Computed values

Compound & Symmetry & Method & V/N [Å3/atom] \\
\hline
AcSSbTe3 & P4/nmm & r2SCAN+rVV10 & 30 \\
Tl2Ge2Se3 & R-3m & DFT (r2SCAN) & 27 \\
BaGa2Ge2 & I4/mmm & r2SCAN+rVV10 & 23 \\
Li2NO2P & Cmc21 & DFT (r2SCAN) & 10 \\
CuNaSe3Zr & Pnma & DFT (r2SCAN) & 23 \\
CaFHO & P213 & PBE0 & 12 \\
Na2HgSe2 & Ibam & r2SCAN+rVV10 & 26 \\
BiCl6CuNa2 & R3 & r2SCAN+rVV10 & 25 \\